Computed values

| crystal | system | theory | remark | result |
|---|---|---|---|---|
| amorphous Ga2O3 | H atom (of a hydroxyl; nearest O at 0.979 and 1.91 Å; its O has Ga at 2.05 Å (which has 6 O), Ga at 2.12 Å (5 O), Ga at 2.19 Å (5 O)) at interstitial H (charge +1; as a hydroxyl; nearest metals Ga at 2.5 Å, Ga at 2.5 Å, Ga at 2.6 Å, Ga at 2.8 Å and Ga at 2.8 Å) | HSE06 on r2SCAN geometries | such values missed their lab check, which had only other elements; a learned potential made the glass | quadrupole coupling C_Q of ²H 0.254 MHz; field-gradient asymmetry η 0.03 |
| non-crystalline In-Ga oxide of metal composition In:Ga = 2:1 | O atom (bonded to 2 In and 1 Ga; 2.53 Å from the defect) at interstitial H (charge -1; as a hydroxyl; nearest metals Ga at 2.4 Å, In at 2.7 Å, In at 2.8 Å, Ga at 2.8 Å and In at 3.0 Å) | r²SCAN | such values missed their lab check; a learned potential made the glass; it may ionize in a larger cell; metals trap two of the electrons, and in HSE06 such forms are almost never as stable as charge +1 | quadrupole coupling C_Q of ¹⁷O 5.91 MHz; field-gradient asymmetry η 0.28 |
| O3 on cubic (zinc-blende) ZnS(110) precovered with one H2S per top Zn site, of which one third is dissociated as SH + H | coverage 0.82 per nm², reacted: split into O2H (with H from the surface, on S) and SOH (with SH from the surface, on Zn), 1 O-O bond opened | rev-vdW-DF2//r2SCAN+rVV10 | not checked against measurements; other products may be lower | reactive adsorption energy from the gas (negative if exothermic) -3.21 eV |
| amorphous InGaZnO4 with a surface OH density of 6.9 nm⁻² | band of the antisymmetric C-H stretch of CH2 bonded to C and N (2 modes per cell) at the reacting site before the step O-H* + O-SiH2(NEt2)* → (O)2SiH2* + HNEt2 (earlier: SiH2(NEt2)2 binds at O-H and loses NEt2 as HNEt2), in-plane cell area of 1.2 nm² | GGA-PBEsol | such values missed their lab check in r2SCAN+rVV10; one small patch, and a learned potential made the glass | harmonic wavenumber (intensity-weighted mean) 2969 cm-1 |
| monoclinic hafnium oxide | substitutional osmium on the hafnium site, charge +2, spin 1, about C1 symmetry, nucleus: O with 1 Os at 1.93 Å and 2 Hf at 2.17 to 2.19 Å, 1.93 Å from the atom with the most spin | r2SCAN on HSE06 geometries | - | quadrupole coupling eQVzz/h of ¹⁷O -5.82 MHz; net spin on the atom (in its Voronoi cell) 0.188 electrons |
| hydroxylated α-Al2O3(1-102), with 4.1 terminal OH and 4.1 bridging OH per nm² | band of the Al-O stretch of O bonded to three Al and Hf (mixed with the Al-O stretch of OH bonded to Al; one mode per cell) at the reacting site after the step O-H* + HfCl4 → O-HfCl3* + HCl, 1.2 nm² cell | rev-vdW-DF2 | the product may have lower forms | mean length of the stretching bonds 1.885 Å |
| amorphous Si28B24N54C8H10 cell representing SiBCN with 8 at.% H | reaction Si-C + CH3OH → Si-OCH3 + H-C of one molecule with one Si-C bond, cleavage product of one typical scissile bond (1.9 Å), from attack at Si bearing 3 N and 1 C, leaving-group C attached to 2 B and 2 Si at 99°, 107° and 119° to the original bond | r2SCAN+rVV10 | the glass is a bond-switching model | Bader charge of the attacked Si 3.09 e; Bader charge of the leaving C -2.04 e; Bader charge of the molecule's O -1.38 e; Bader charge of the transferred H 0.06 e |
| β-silicon carbide | substitutional boron on the carbon site neighboring hydrogen at an interstitial site, 3C polytype, charge +1, spin 1/2, about C2v symmetry, nucleus: H with 1 B at 1.18 Å and 2 Si at 1.72 Å, part of the defect, 1.18 Å from the atom with the most spin | DD-PBE0 on HSE06 geometries | probably depends on the cell's size | isotropic ¹H hyperfine coupling a -8.89 MHz; axial ¹H hyperfine coupling b (A∥ = a + 2b) -4.08 MHz; net spin on the atom (in its Voronoi cell) 0.010 electrons |
| homogeneous gas reaction in which CoH(PF3)3 oxidatively adds SiH2Cl2 to afford CoH(SiH2Cl)Cl(PF3)3 | - | PBE0-D3(BJ)//ωB97X-D3(BJ) | the same calculation in ωB97M-V missed its lab check on transition metals' reaction enthalpies; an atom bridges the metal and another atom in the product | reaction enthalpy at 298 K -53.8 kJ/mol |
| Si(111), with one OH on each top Si atom | ordered monolayer of the aminosilane C10H17NSi (O-H* + R-SiMe2(NMe2) → O-SiMe2R* + HNMe2, R = phenyl), 2-molecule cell, 2.23 molecules/nm² | rev-vdW-DF2 | this kind of calculation missed its lab check; such changes were mostly too negative | change in work function on coating (the step in the vacuum level, with no band bending) -0.33 eV |
| surface reaction SiH2I2_ad → SiHI2_ad + H_ad on Si-terminated MoSi2(112) (tetragonal phase) in the presence of 8.1 coadsorbed Cl per nm² | in-plane cell area 1.24 nm² | harmonic transition-state theory on r2SCAN+rVV10//rev-vdW-DF2 | the same calculation in rev-vdW-DF2 missed its lab check on clean surfaces' barriers; the layer has a lower arrangement that the search missed; the surface itself rearranges; the layer rearranges into a higher form than its reference, and a lower one may exist; may include a further rebuilding of the surface | log10 of the reaction probability per collision from the gas (300 °C, if the layer doesn't block it) -21.5 |
| α-cristobalite SiO2(101) with a single-silanol density of 4.9 nm⁻² | band of the rock of CH3 bonded to two Al (mixed with the Si-O stretch of OH bonded to Al and Si; the higher in wavenumber of 2 such; one mode per cell) at the reacting site after the step O-SiMe3* + Al2Me6 → O-Al2Me5* + SiMe4 (earlier: SiMe3(NMe2) binds at O-H and loses NMe2 as HNMe2), in-plane cell area of 1.6 nm² | r2SCAN+rVV10 | such values missed their lab check in r2SCAN+rVV10; the product may have lower forms | harmonic wavenumber 848 cm-1 |
| α-quartz germanium dioxide | substitutional silicon on the germanium site neighboring substitutional yttrium on the germanium site, charge 0, spin 1/2, about C1 symmetry, nucleus: Ge with 4 O at 1.70 to 1.77 Å, 4.04 Å from the atom with the most spin | r2SCAN on HSE06 geometries | a lower, rearranged state exists; the isotropic part lacks core polarization | isotropic ⁷³Ge hyperfine coupling a 2.80 MHz; axial ⁷³Ge hyperfine coupling b (A∥ = a + 2b) -0.10 MHz |
| non-crystalline In-Zn oxide of metal composition In:Zn = 2:1 | In atom (bonded to 5 O; to 6 O without the defect; 2.59 Å from the defect) at an O vacancy holding two H (charge +2; as one H on metal and a hydroxyl; the missing O was bonded to 2 In and 2 Zn; nearest metals Zn at 2.2 Å, In at 2.2 Å, Zn at 2.3 Å, In at 2.6 Å and In at 2.9 Å) | r²SCAN | such values missed their lab check, which had only other elements; a learned potential made the glass; includes a lasting rearrangement of the glass; the sign means little, as η is near 1 | quadrupole coupling C_Q of ¹¹⁵In -240 MHz; field-gradient asymmetry η 0.99 |
| gas-phase conversion of ZrHCl3 to ZrH2Cl2 via protonolysis by H2 with release of HCl | - | collision-limit rate theory on CCSD(T)//ωB97X-D3(BJ) | the same calculation in ωB97M-V missed its lab check on rates; no saddle was found, and the real rate may be far lower | log10 of an upper bound on the rate constant in cm³ molecule⁻¹ s⁻¹ (100 °C, high-pressure limit) -36.4; log10 of an upper bound on the rate constant in cm³ molecule⁻¹ s⁻¹ (200 °C, high-pressure limit) -30.3; log10 of an upper bound on the rate constant in cm³ molecule⁻¹ s⁻¹ (300 °C, high-pressure limit) -26.3; log10 of an upper bound on the rate constant in cm³ molecule⁻¹ s⁻¹ (400 °C, high-pressure limit) -23.5 |
| Y/F co-substituted polar orthorhombic Hf0.5Zr0.5O2, Y at 12.5% of the cation sublattice and F at 6.25% of the anion sublattice | zero stress, single Hf14Zr14Y4O60F4 SQS, single domain, axis 1 ∥ long axis, axis 3 ∥ P (fluorite reference) | r²SCAN | not checked against measurements | piezoelectric constant e33 -1.21 C/m²; piezoelectric constant e31 -1.61 C/m²; piezoelectric constant e32 -1.39 C/m²; piezoelectric constant e15 -0.26 C/m²; piezoelectric constant e24 0.61 C/m² |
| gaseous Co(acac)(C4H6)⁻ | anion of: (acetylacetonato)(butadiene)cobalt | ωB97M-V//ωB97X-D3(BJ) | a ground state's spin is unsure | ground-state spin multiplicity 4 |
| B4 zinc oxide | substitutional gold on the zinc site, defect charge -1, Au relaxes away from the ideal site | HSE06 (partly with r2SCAN force constants) + T-matrix | not checked against measurements; the defect's scattering is probably a little low; a charged defect's resonance can depend on the cell's size | lowest resonant phonon-scattering frequency (sharp or broad, from the scattering phase shifts) 1.7 THz |
| Al/V co-substituted Pca2₁ ZrO2 (Al on 3.12% of cation sites, V on 3.12% of cation sites) | no applied stress, one SQS realization with cell contents Zr30AlVO64 | r2SCAN+rVV10 | - | effective coordination number of Al 5.1; mean bond length of Al 1.939 Å; effective coordination number of Zr 6.5; mean bond length of Zr 2.136 Å; effective coordination number of V 4.8; mean bond length of V 1.841 Å |
| adsorbed Au5 cluster on the basal plane of monolayer 1T-PtSe2 | putative global minimum, unreacted with the surface | GGA-PBEsol | the same calculation in r2SCAN+rVV10 missed its lab check; the flat form isn't level | binding energy per atom against isolated adatoms (positive if bound) 0.84 eV; energy to detach one atom as an isolated adatom 1.28 eV; energy per atom relative to the bulk metal 1.20 eV; binding energy per atom against free atoms (positive if bound) 2.53 eV; energy to split into adsorbed clusters of 3 and 2 atoms 1.46 eV |
| Ag substituting for Al at the Σ3 (111)[1-10] symmetric tilt grain boundary in CsCl-type IrAl | substituting on the most compressed Al site, one solute atom per 0.62 nm² | r²SCAN | not checked against measurements | segregation energy from a substitutional site in bulk IrAl (negative if bound) 0.33 eV |
| a regular Ge-Ge bond with added NH near the interface of GeO2 on Ge(001) | 1.1 Å into the Ge from interface 1 | HSE | one site in one model | net spin moment (charge state 0) 0.00 μB |
| bare WC(0001), ending in W | ordered monolayer of the carboxylic acid C19H38O2 (R-COOH → RCOO* + ½ H2, R = octadecyl), 1-molecule cell, 4.55 molecules/nm² | rev-vdW-DF2 | not checked against measurements | work function of the uncoated surface 5.14 eV |
| interstitial Ge in a-Si:H with 10 at.% H | charge q = +2, E_F − E_VBM = E_g/2, mean of the per-cell minimum-energy sites | r²SCAN | not checked against measurements; a learned potential made the glass; charge or spin leaves the guest in some cells | solution energy (against bulk Ge) 0.67 eV; solution energy (against a free Ge atom) -3.21 eV |